First-principles data

| Formula | Symmetry | Theory | Result |
|---|---|---|---|
| Sr5Ge2N6 | C2/c, no. 15 | DFT (r2SCAN) | elastic constant (C11) 152 GPa; elastic constant (C12) 66.4 GPa; elastic constant (C13) 41.7 GPa; elastic constant (C22) 92.6 GPa; elastic constant (C23) 70.1 GPa; elastic constant (C33) 153 GPa |
| C18H4N2O4 | P21/c, no. 14 | r2SCAN+rVV10 shifted to the HSE06 gap | refractive index at 589 nm (at 4° from c) 1.65; refractive index at 589 nm (along b) 2.17; refractive index at 589 nm (nearly perpendicular to the bc plane) 2.43 |
| C38H30S2 | P-1, no. 2 | r2SCAN+rVV10 | bulk over shear modulus 2.16; longitudinal sound speed 3.76 km/s; transverse sound speed 2.01 km/s; mean sound speed 2.25 km/s; Debye temperature 317 K; minimum lattice thermal conductivity 0.97 W/(m K) |
| Mg5Zn6Al | Immm, no. 71 | DFT (r2SCAN) | colour CIELAB (L*) 93; colour CIELAB (a*) 1; colour CIELAB (b*) -1; colour CIELAB (C*) 2 |
| Ca4Co2NiC5 | C2/m, no. 12 | DFT (r2SCAN) | states at the Fermi level 0.33 per eV per atom |
| K2TlCeCl6 | P21/c, no. 14 | r2SCAN+U | electron density of states mass 21 m_e; effective density of conduction states at 300 K 2.5e+21 per cm³; distance to the next conduction band of its spin 0.00 eV; distance to the conduction bottom of the other spin 0.83 eV; hole density of states mass 24 m_e; effective density of valence states at 300 K 2.9e+21 per cm³ |
| HfZrPd4In2 | P-6m2, no. 187 | DFT (r2SCAN) | plasma frequency 4.57 eV; rms Fermi velocity 5.03 ×10⁵ m/s; resistivity times mean free path 12.6 ×10⁻¹⁶ Ω m²; lowest plasma frequency 3.99 eV; highest plasma frequency 4.83 eV; resistivity times mean free path along best axis 11.6 ×10⁻¹⁶ Ω m² |
| MnFeCl5 | C2/c, no. 15 | r2SCAN+U+rVV10 | field gradient Vzz (Mn) -4.35 ×10²¹ V/m²; field gradient's asymmetry (Mn) 0.24; quadrupole coupling size (Mn) 34.7 MHz; highest NQR line (Mn) 10.3 MHz; field gradient Vzz (Fe) 1.89 ×10²¹ V/m²; field gradient's asymmetry (Fe) 0.58 |
| HfRhBi | F-43m | r2SCAN shifted to the HSE06 gap + spin-orbit coupling | direct absorption at 589 nm 16 per μm; efficiency of an ideal solar cell 0.5 μm thick by direct absorption 23.8 % |
| RbZnNpTe3 | Cmcm | r2SCAN+rVV10 | nearest neighbours (Zn–Te) 2.64 Å; nearest neighbours (Np–Te) 3.14 Å; nearest neighbours (Rb–Te) 3.65 Å |
| PtAs2 | Pnnm, no. 58 | DFT (r2SCAN) | states at the Fermi level per eV per atom of its element (Pt 5d) 0.060; states at the Fermi level per eV per atom of its element (As 4s) 0.017; states at the Fermi level per eV per atom of its element (As 4p) 0.080 |
| ScInCrF6 | C2 | r2SCAN+U | electron density of states mass 6.8 m_e; effective density of conduction states at 300 K 4.5e+20 per cm³; distance to the next conduction band of its spin 0.45 eV; distance to the conduction bottom of the other spin 0.49 eV; hole mass 35 m_e; hole density of states mass 15 m_e |
| KLuGeS3 | P21/m, no. 11 | r2SCAN+rVV10 | volume 25.4 Å³/atom |
| Sc2Ni2Zn | Immm, no. 71 | DFT (r2SCAN) | permittivity at 633 nm (ε1) -1.6; permittivity at 633 nm (ε2) 18 |
| Sr2Au5Sn3 | Ibam, no. 72 | DFT (r2SCAN) | electrons per atom (filled shells, Au 5d) 9.7; band centre from the Fermi level (filled shells, Au 5d) -4.77 eV; electrons per atom (filled shells, Sn 5s) 1.6; band centre from the Fermi level (filled shells, Sn 5s) -7.58 eV; electrons per atom (filled shells, Sn 5p) 3.2; band centre from the Fermi level (filled shells, Sn 5p) -3.10 eV |
| La3Ni8Zn | R3m | DFT (r2SCAN) | unscreened plasma energy of free electrons 2.07 eV; least unscreened plasma energy over polarisations 1.53 eV; lowest plasmon 12.82 eV; sunlight absorbed by an opaque piece 41 %; daylight through a 10 nm film 20 %; width of hyperbolic range 0.00 eV |